DFT results

hydroxylated monoclinic HfO2(-111), with 2.3 terminal OH and 2.3 bridging OH per nm², band of the antisymmetric Hf-O stretch of O bonded to three Hf (mixed with the skeletal bend at Hf bonded to seven O; antisymmetric Hf-O stretch of O bonded to two Hf; one mode per cell) at the reacting site after the step (O)2HfCl2* + H2O → (O)2HfCl(OH)* + HCl (earlier: HfCl4 binds at O-H and loses Cl as HCl, then the grafted group loses Cl as HCl to another O-H), 1.3 nm² cell
functional: rev-vdW-DF2
remark: such values missed their lab check in r2SCAN+rVV10; the product may have lower forms
harmonic frequency ω: 822 cm⁻¹

amorphous-phase InGaZnO4, O atom (bonded to 3 In and 1 Ga at 1.90 to 2.56 Å), quenched structure 5, no defects
functional: DFT-r2SCAN
remark: such values missed their lab check; a learned potential made the glass
nuclear quadrupole coupling constant C_Q of ¹⁷O: -2.15 MHz
EFG asymmetry parameter η: 0.71

N_O defect in amorphous Ga2O3, 3-fold O site, pre-defect bonds to Ga of 1.83/1.90/1.93 Å
functional: DFT-HSE06
remark: a learned potential made the glass; not checked against measurements, and a related check on crystals missed; the RPA puts such levels lower in energy; one site in one model
charge-state transition level (+/-) under the CBM: 1.54 eV

hydrogenated amorphous silicon carbon nitride (SiCN:H) with 39 at.% H (model composition Si36N22C28H54), reaction Si-H + NH3 → Si-NH2 + H2 of one molecule with one Si-H bond, at one 1.47 Å bond picked as typical, with the attacked Si bonded to 1 H and 3 N, and the leaving H to 1 Si, in the product
functional: r2SCAN+rVV10
remark: the glass is a bond-switching model
atoms-in-molecules (AIM) charge on the Si undergoing attack: 3.09 e
Bader effective charge of the N atom originating from the molecule: -1.62 e

reaction of H2SO4 with Si(OH)2F–OSiH3 (model compound for SiO2) that cleaves the Si–O linkage in aqueous solution, 3 additional explicit water molecules, 1 M preassociated etchant, associative pathway
functional: B3LYP-D4/C-PCM
remark: this method missed its lab check
free energy rise between the two structures that determine the ωB97M-V barrier (25 °C): 64.0 kJ/mol

elementary step cyclo[C(CHCH3)CCHCHCH]* + O* -> cyclo[C(CHCH2)CCHCHCH]* + OH* on the Ru(10-15) surface
functional: harmonic transition-state theory on rev-vdW-DF2
remark: this method missed its lab check on barriers
log10 k_fwd (s⁻¹ per site, unit coverages) at 200 °C: 3.9
log10 k_fwd (s⁻¹ per site, unit coverages) at 300 °C: 5.4
log10 k_fwd (s⁻¹ per site, unit coverages) at 400 °C: 6.4
log10 of the backward rate constant in site⁻¹ s⁻¹ at 300 °C and unit coverages: 3.2

one Y atom on free-standing pristine monolayer h-BN
functional: RPBE on r2SCAN+rVV10 geometries
remark: the same calculation in r2SCAN+rVV10 missed its lab check
−ΔE_ads at the most stable site, relative to the free atom: -0.05 eV
transition-state energy for penetration relative to the free atom: 5.47 eV

180° domain wall on (110) in ferroelectric orthorhombic Pca2_1 Hf0.5Zr0.5O2 with Si substituted for Hf at the wall, with the tetragonal pattern reversed and the polar layers in register, cations ordered in planes that alternate along c, charge 0, defect at (0.5, 0.5, 0) of the non-polar parent's cell, one defect per 74 Å² of wall, wall moving with oxygen crossing the cation plane
functional: r2SCAN+rVV10
remark: not checked against measurements; depends on the cell's width; a well on the path isn't counted
E_a for the wall step through the defect, easier direction: 0.320 eV
activation energy for the domain wall to step through the defect (harder direction): 0.574 eV
overall barrier to wall passage through the defect, lower-barrier direction: 0.620 eV
maximum cumulative energy rise as the domain wall passes the defect, harder direction: 0.953 eV

heavily antimony-doped ZnO (P63mc, 2.78% of the zinc replaced, 1.2×10²¹ dopant atoms/cm³), neutral dopants in a periodic supercell, lattice constants fixed at the undoped r2SCAN values, 3m site symmetry, without SOC
functional: HSE06 on r2SCAN geometries
remark: not checked against measurements; another form is close in energy, and other methods may prefer it
Fermi level referenced to the CBM in the charged, jellium-compensated undoped cell with as many conduction electrons: 1.214 eV

the first transition state in the aqueous cleavage of the Si-N bond of Si(NH2)(OH)2-NH2 (a cluster model of silicon nitride) by OH⁻, 3 further explicit waters, etchant at 1 mol/L, associative path; at this point: Si-O forms and H transfer
functional: B3LYP-D4/C-PCM
Si(central)–N(leaving) bond length: 1.718 Å
imag. freq. (abs. value): 131 cm⁻¹
forming Si–O bond distance: 2.540 Å
forming bond–leaving group bond angle: 79 deg

CCC* dissociation into C2* and C* on the Si-terminated Mo3Si(110) surface
functional: r2SCAN+rVV10//rev-vdW-DF2
remark: the same calculation in rev-vdW-DF2 missed its lab check
transition-state energy relative to the adsorbed reactant: 1.30 eV

gaseous CoCl2(AsH3)⁺, quintet, cation of: (arsine)dichlorocobalt
functional: ωB97X-D3(BJ)
remark: a ground state's spin is unsure
Hirshfeld partial charge on cobalt: 0.48 e
Hirshfeld charge q(Cl) per atom: 0.00 e
Hirshfeld charge on the arsine ligand: 0.53 e
unpaired spin population on cobalt from Hirshfeld analysis: 2.90
Hirshfeld spin density on each chlorine atom: 0.44
Hirshfeld spin population on the arsine ligand: 0.21